DFT results

Calculations on MoZrGeSi3 in Amm2 with PET-OMat-S (machine-learned potential) yield a compression modulus of 142 GPa.